{"compound": "Sc3TlB", "space_group": "Pm-3m", "system": "neutral Tl-on-Sc antisite, 35-atom cell", "method": "optB88-vdW", "density of states within about 0.4 eV of the Fermi level [states/eV per atom]": 0.791}
{"compound": "Ti2NbSn", "space_group": "P4/mmm", "system": "Ta substituting for Ti, 1 in 16", "method": "OFR2", "density of states within about 0.4 eV of the Fermi level [states/eV per atom]": 0.842}
{"compound": "V-Rh-Co compound V4Rh4Co", "space_group": "I4/mmm", "system": "(001)-oriented surface, 3.6 Å film", "method": "PBEsol", "density of states within about 0.2 eV of the Fermi level [states/eV per atom]": 1.435}
{"compound": "Hg6Zn5CdSe4Te8", "space_group": "Fmm2", "method": "Stillinger-Weber (force field)", "bulk modulus [GPa]": 50}
{"compound": "RhBaTeO6", "space_group": "P312", "system": "(11-20)-oriented surface, 7.8 Å film", "method": "PBEsol", "net moment [μB per atom]": 0.1}
{"compound": "Zr-Mo-Ag compound Zr6MoAg", "space_group": "C2/m", "system": "(100)-oriented surface, 4.7 Å film", "method": "LDA", "work function [eV]": 4.2}
{"compound": "Nb-V-Au compound Nb3VAu2", "space_group": "Amm2", "method": "r2SCAN", "density of states within about 0.4 eV of the Fermi level [states/eV per atom]": 0.688, "shear modulus (Hill average) [GPa]": 53.18, "Young's modulus (Hill average) [GPa]": 145.5, "energy of mixing from Nb2Au and V2Au in the Fmmm structure [meV/atom]": 20.19, "Poisson's ratio (Hill average)": 0.368, "longitudinal speed of sound in a polycrystal [km/s]": 4.636}
{"compound": "lead tin sulfide Pb3SnS4", "space_group": "R-3m", "system": "(10-10)-oriented surface, 6.0 Å film", "method": "HSE06", "mean distance to the nearest neighbour [Å]": 2.652, "distance between the film's outermost nuclei [Å]": 5.391, "shortest distance between two atoms [Å]": 2.416}
{"compound": "Co5Se8", "space_group": "I-4m2", "system": "neutral Co vacancy (6-fold site), 26-atom cell, Se-rich", "method": "PBEsol", "defect formation energy [eV]": 0.9}
{"compound": "Bi3AsSe2", "space_group": "C2/c", "system": "(010)-oriented surface, 20.7 Å film", "method": "HISS", "remark": "doubtful: it includes the strain energy of another functional's geometry", "surface energy [J/m²]": 0.1}
{"compound": "In5Sb2PS3", "space_group": "Pmm2", "method": "HSE06", "density [g/cm³]": 4.540, "mean distance to the nearest neighbour [Å]": 2.537, "lattice constant a [Å]": 4.294, "lattice constant b [Å]": 13.00, "lattice constant c [Å]": 6.191, "mean distance from Sb to its 4 nearest neighbours [Å]": 2.783}
{"compound": "Hf2Zr2TiSe10", "space_group": "Cm", "system": "sheet, 2 layers", "method": "rVV10", "electron affinity [eV]": 5.4}
{"compound": "La-Y-In-Ga compound LaYInGa", "space_group": "P4mm", "system": "(110)-oriented surface, 7.8 Å film", "method": "LDA", "density of states within about 0.2 eV of the Fermi level [states/eV per atom]": 1.208}
{"compound": "magnesium lanthanum nitride MgLa4N", "space_group": "P-1", "system": "O_N, 1 in 6", "method": "r2SCAN", "lattice constant a [Å]": 6.473, "lattice constant b [Å]": 7.087, "lattice constant c [Å]": 8.366, "mean distance from the doped site to its 6 nearest neighbours [Å]": 2.593, "change in volume per atom [%]": -0.395}
{"compound": "Mg9InGa2", "space_group": "P4/mmm", "system": "Si substituting for Ga, 1 in 8", "method": "r2SCAN+D3(BJ)-ATM", "substitution energy [eV]": 0.5}
{"compound": "Nb9Ni2Pt16", "space_group": "C2/m", "system": "far pair", "method": "r2SCAN+SOC", "density of states within about 0.4 eV of the Fermi level [states/eV per atom]": 0.576}
{"compound": "cadmium vanadium oxide CdVO3", "space_group": "Pnma", "system": "(100)-oriented surface, 14.3 Å film", "method": "r2SCAN", "calculated band gap [eV]": 0.5}
{"compound": "strontium calcium zirconium oxide Sr3CaZr4O12", "space_group": "P-42m", "method": "PBEsol", "remark": "doubtful: the cell and its end members may not have kept one structure", "energy of mixing from SrZrO3 and CaZrO3 in the I4/mcm structure [meV/atom]": 2.313}
{"compound": "calcium nickel ruthenium germanide CaNiRuGe2", "space_group": "I-4m2", "system": "N_i (q = 0), 25-atom cell", "method": "HSE03", "density of states within about 0.4 eV of the Fermi level [states/eV per atom]": 0.302}
{"compound": "NiFeCs2C6N6", "space_group": "Fm-3m", "system": "Vac_Cs (q = 0), 32-atom cell, from the pure elements", "method": "HSE06", "remark": "doubtful: it includes the strain energy of another functional's geometry", "defect formation energy [eV]": 4.4}
{"compound": "Tb2Fe2CSi2", "space_group": "C2/m", "system": "(010) surface, 3.9 Å film", "method": "PBEsol", "net moment [μB per atom]": 1.6}
{"compound": "Ba2ZnSn", "space_group": "P21/m", "system": "(010) surface, 9.6 Å film", "method": "HSE06", "ionization potential [eV]": 2.6}
{"compound": "NbK3O2SeS", "space_group": "Cm", "method": "HSE06", "bulk modulus [GPa]": 15}
{"compound": "tin silicide SnSi3", "space_group": "P3m1", "system": "Vac_Sn (q = 0) (site 1 of 3), 36-atom cell, Si-rich", "method": "LDA", "remark": "doubtful: it includes the strain energy of another functional's geometry", "defect formation energy [eV]": 3.6}
{"compound": "SiGe4C3", "space_group": "I-42m", "method": "PET-OMAD-S+D3(BJ) (machine-learned potential)", "shear modulus (Hill average) [GPa]": 105.4, "Young's modulus (Hill average) [GPa]": 254.5, "elastic constant C11 [GPa]": 246.7, "elastic constant C12 [GPa]": 90.09, "elastic constant C13 [GPa]": 96.20, "elastic constant C33 [GPa]": 247.6}
{"compound": "zirconium nickel phosphide Zr2Ni2P3", "space_group": "P-1", "method": "rVV10", "density of states within about 0.4 eV of the Fermi level [states/eV per atom]": 0.459}
{"compound": "rubidium telluride Rb2Te5", "space_group": "C2/m", "system": "(110)-oriented surface, 6.7 Å film", "method": "sX-LDA", "electron affinity [eV]": 2.8}
{"compound": "barium scandium zirconium oxide Ba2ScZrO6", "space_group": "Fm-3m", "system": "Ti_Zr, 1 in 4", "method": "r2SCAN+rVV10", "spin polarisation near the Fermi level [%]": -53.73, "net spin moment of the cell [μB]": 3.942, "largest spin moment on one atom [μB]": 0.240}
{"compound": "CrIr3", "space_group": "P63/mmc", "system": "neutral Cr vacancy, 24-atom cell, Ir-rich", "method": "PBEsol", "defect formation energy [eV]": 1.7}
{"compound": "Li2NaTeF", "space_group": "P4/mmm", "method": "LDA", "volume [Å³ per atom]": 16}
{"compound": "Co-Pt-Ni compound Co3PtNi3", "space_group": "P6_3/m", "system": "(0001)-oriented surface, 10.2 Å film", "method": "HSEsol", "remark": "doubtful: the run may have ended in a false, metastable or unconverged electronic or spin state", "work function [eV]": 4.5}
{"compound": "Au2BrI", "space_group": "P4_2cm", "system": "two-dimensional crystal, 4 layers", "method": "TASK", "hole mass (harmonic mean over directions) [m_e]": 0.468}